Simulation summary

With DD-PBE0 on HSE06 geometries, we obtain for an Y substitutional on Si (Y(Si)) in β-silicon nitride (charge +1, spin 1, about Cs symmetry, nucleus: N with 2 Si at 1.78 Å, with the most spin) a ¹⁴N Fermi contact hyperfine constant of 35.4 MHz, a nitrogen-14 anisotropic hyperfine parameter (A∥ − a)/2 of -19.1 MHz, a ¹⁴N NQCC of -3.44 MHz and a spin-up minus spin-down electron count in the atom's Voronoi cell of 1.480 electrons.